Computed values

At the HISS level, Ag2CuAsTe4 in I-4 shows a V/N of 29.6 Å³ per atom.
According to r²SCAN, trigonal sodium thorium arsenide Na2ThAs2 in P-3m1, #164 ((11-20) plane strained biaxially by +2.4%, remaining dimensions unchanged) has a ΔE vs. the undeformed cell of 9.561 meV/atom and an average in-plane normal stress (+ tensile, − compressive) of 2.247 GPa.